Simulation summary

Formula	Symmetry	Case	Method	Remark	Result
nitrided SiO$_2$ on the 4H-SiC{0001} faces	-	N atom (bonded to 3 Si at 1.77 to 1.82 Å; 2.9 Å from the defect's centre; 0.9 Å into the 4H-SiC from the interface at the C face (000-1) of 4H-SiC) at interstitial H (charge -1; 0.2 Å into the amorphous SiO2 from the interface at the C face (000-1) of 4H-SiC) in a stack	PBEsol ΔSCF on HSE06 geometries	atoms' shifts narrowly missed their lab check; one small model of the interface; atoms move off their sites	ΔE$_B$(N 1s) relative to the same atom in the defect-free system -0.41 eV; initial-state N 1s binding energy shift relative to the same atom in the defect-free structure -0.45 eV; final-state component of the N 1s CLS vs. the same atom in the defect-free cell 0.04 eV
Si$_3$N$_4$/Al$_{0.25}$Ga$_{0.75}$N system (polar Al$_{0.25}$Ga$_{0.75}$N orientations)	-	N atom (bonded to 1 Si at 1.87 Å, 1 Al at 1.90 Å and 2 Ga at 1.96 to 1.98 Å; 0.0 Å from the defect's centre; 0.7 Å into the Al0.25Ga0.75N from the interface at the N face (000-1) of Al0.25Ga0.75N) at an N dangling bond (backed by two Ga and one Al) (charge -1; 0.7 Å into the Al0.25Ga0.75N from the interface at the N face (000-1) of Al0.25Ga0.75N) in a stack	PBEsol ΔSCF on HSE06 geometries	atoms' shifts narrowly missed their lab check; one small model of the interface; the defect has rebonded away from its first site	N 1s binding energy shift referenced to the average in the interior of defect-free Al$_{0.25}$Ga$_{0.75}$N -0.01 eV; initial-state part of ΔE$_B$(N 1s) w.r.t. the mean E$_B$ of interior sites in Al$_{0.25}$Ga$_{0.75}$N with the defect absent -0.16 eV; screening contribution to the N 1s core-level shift, referenced to the average inside the Al$_{0.25}$Ga$_{0.75}$N without the defect 0.15 eV
clean β-Si$_3$N$_4$(0001) slab	-	N atom (bonded to 2 C and Sn, and to Si of the surface; one of 2 alike) of intact adsorbed Sn(NMe2)4, surface coverage 0.67 nm⁻²	HSE06 ΔSCF on r2SCAN+rVV10 geometries	not checked against measurements; the surface is metastable, as it has a lower form	shift in N 1s binding energy from that of N bonded to 2 C and Sn in tetrakis(dimethylamido)tin(IV) vapour 1.65 eV
zirconium orthosilicate	I4$_1$/amd, No. 141	($\mathrm{N_{O}}$ + $\mathrm{V_{O}}$) complex, charge +3, atom: N with 1 O at 1.56 Å, 1 Si at 1.81 Å and 2 Zr at 2.25 to 2.38 Å, part of the defect	PBEsol ΔSCF on r2SCAN geometries	such values missed their lab check	N 1s core-level binding energy shift relative to substitutional N on the O site in charge state -1 4.86 eV
amorphous Ta2O5 with 4.7 OH per nm²	-	N atom (in C6H18N3Ta; bonded to 2 C and Ta; one of 3 alike) of the adsorbed product of the step O-H* + O-Ta(NMe2)4* → (O)2Ta(NMe2)3* + HNMe2 (earlier: Ta(NMe2)5 binds at O-H and loses NMe2 as HNMe2), coverage 0.79 per nm²	PBEsol ΔSCF on r2SCAN+rVV10 geometries	not checked against measurements; one small patch, and a learned potential made the glass; the surface is metastable, as it has a lower form; the product may have lower forms	shift of the N 1s binding energy relative to N bonded to 2 C and Ta in gaseous Ta(NMe2)5, mean over 5 alike atoms 0.67 eV
(2×1)-reconstructed Si(100) surface with one Si–NH$_2$ and one Si–H per dimer, all Si–NH$_2$ on the same side of the row	-	N atom (bonded to 3 Si of the surface) of reacted NF3 (split into N (on Si) and 3 × F (on Si)), surface coverage 0.85 nm⁻²	r2SCAN ΔSCF on r2SCAN+rVV10 geometries	not checked against measurements; other products may be lower	N 1s BE shift from N with 3 bonded F neighbors in NF$_3$ vapor -12.89 eV; initial-state term of ΔE$_B$(N 1s) relative to N attached to 3 F in NF$_3$ gas -8.85 eV; final-state term of ΔBE(N 1s) vs. gas-phase NF$_3$ (reference N bonded to 3 F) -4.04 eV
gallium(III) nitride	-	($\mathrm{Cd_{Ga}}$ + $\mathrm{Li_{i}}$) complex, charge 0, atom: N with 3 Ga at 1.93 to 1.95 Å, 1 Li at 1.95 Å and 1 Cd at 2.25 Å, 1.9 Å from the defect	PBEsol ΔSCF on r2SCAN geometries	such values missed their lab check	N 1s core-level shift relative to the perfect crystal -0.34 eV
clean (111) surface of copper	-	N atom (bonded to 3 C and Al) of intact adsorbed AlH3(NEtMe2), surface coverage 1.14 nm⁻²	r2SCAN ΔSCF on r2SCAN+rVV10 geometries	not checked against measurements; at best metastable, as a reacted form is lower; the hole is probably overscreened in this small cell	core-level N 1s binding-energy shift (relative to N bonded to 3 C and Al in gaseous AlH3(NEtMe2), after adding the adsorbate-free surface's work function) -0.24 eV; final-state (screening) part of the N 1s shift (relative to N bonded to 3 C and Al in gaseous AlH3(NEtMe2), after adding the adsorbate-free surface's work function) -1.67 eV
MgO(111) after surface hydroxylation, with 13.1 OH/nm² in bridging positions	-	N atom (bonded to 2 C and Hf; accepting an H bond from O; one of 3 alike) of intact adsorbed Hf(NMe2)4, surface coverage 1.09 nm⁻²	PBEsol ΔSCF on r2SCAN+rVV10 geometries	not checked against measurements	N 1s core-level shift with respect to N bound to 2 C and Hf in gas-phase Hf(NMe2)4 -1.84 eV
hydroxyl-terminated monoclinic HfO$_2$ ($\bar{1}$11) (terminal OH: 2.3 nm⁻², bridging OH: 2.3 nm⁻², H$_2$O: 2.3 nm⁻²)	-	N atom (in C6H18N3Sn; bonded to 2 C and Sn; accepting an H bond from O) of the adsorbed product of the step O-H* + Sn(NMe2)4 → O-Sn(NMe2)3* + HNMe2, surface coverage 0.76 nm⁻²	r2SCAN ΔSCF on r2SCAN+rVV10 geometries	not checked against measurements; the product may have lower forms	shift in N 1s binding energy from that of N bonded to 2 C and Sn in tetrakis(dimethylamido)tin(IV) vapour -0.81 eV; N 1s core-electron binding-energy shift excluding final-state relaxation, relative to N coordinated by 2 C and Sn in gas-phase Sn(NMe₂)₄ 0.19 eV; ΔBE_FS(N 1s) vs. N bonded to 2 C and Sn in gas-phase Sn(N(CH3)2)4 -1.00 eV
rhombohedral perovskite lanthanum aluminum oxide	-	($\mathrm{Ca_{La}}$ + $\mathrm{N_{O}}$) complex, charge +2, atom: N with 2 O at 1.51 Å, 1 Al at 1.84 Å, 1 Ca at 2.29 Å and 3 La at 3.17 to 3.24 Å, part of the defect	r2SCAN ΔSCF	such values missed their lab check	N 1s core-level binding energy shift relative to substitutional N on the O site in charge state -1 6.57 eV; N 1s initial-state CLS vs. N_O (q = -1) 5.86 eV; core-hole screening contribution to the N 1s binding-energy shift with respect to substitutional N_O with charge -1 0.71 eV
clean (0001) surface of ruthenium	-	N atom (bonded to H and 2 C, and to Ru of the surface) of intact adsorbed HNEtMe, surface coverage 0.99 nm⁻²	PBEsol ΔSCF on r2SCAN+rVV10 geometries	not checked against measurements	core-level N 1s binding-energy shift (relative to N bonded to H and 2 C in gaseous HNEtMe, after adding the adsorbate-free surface's work function) 0.20 eV
Si3N4 on the polar faces of GaN	-	N atom (bonded to 3 Si at 1.71 to 1.78 Å; 4.8 Å from the defect's centre; 5.3 Å into the amorphous Si3N4 from the interface at the N face (000-1) of GaN) at an N vacancy (charge 0; spin moment 1 μB; 5.1 Å into the amorphous Si3N4 from the interface at the Ga face (0001) of GaN) in a stack	HSE06 ΔSCF	atoms' shifts narrowly missed their lab check; one small model of the interface; the mean of any spin-split line; includes a wider rearrangement of the stack; atoms move off their sites; a lower structure may be missing; includes this model's interface dipole	N 1s binding energy shift referenced to the average in the interior of defect-free GaN -0.16 eV
clean Ge(100)-p(2×2) surface with asymmetric dimers	-	N atom (bonded to 2 C and Sn, and to Ge of the surface; one of 2 alike) of intact adsorbed Sn(NMe2)4, surface coverage 0.78 nm⁻²	HSE06 ΔSCF on r2SCAN+rVV10 geometries	not checked against measurements; at best metastable, as a reacted form is lower; less sure, as electrons probably drifted into a level that the hole pulls down	shift in N 1s binding energy from that of N bonded to 2 C and Sn in tetrakis(dimethylamido)tin(IV) vapour 0.65 eV
c-boron nitride	-	($\mathrm{Mg_{B}}$ + $\mathrm{Si_{B}}$) complex, charge 0, atom: N with 2 B at 1.51 Å, 1 Si at 1.64 Å and 1 Mg at 1.85 Å, 1.6 Å from the defect	PBEsol ΔSCF on r2SCAN geometries	such values missed their lab check	N 1s core-level shift relative to the perfect crystal -0.85 eV
clean (110) surface of tungsten	-	N atom (in H3N2; bonded to H and N, and to 2 W of the surface) of the adsorbed product of the step N2H4 → NHNH2* + H* (N2H4 dissociates at a bond to H), surface coverage 0.88 nm⁻²	RPBE ΔSCF on r2SCAN+rVV10 geometries	not checked against measurements; the product may have lower forms	work-function-corrected N 1s BE shift (adsorbate-free surface Φ added) relative to N bonded to 2 H and N in gas-phase N$_2$H$_4$ -1.70 eV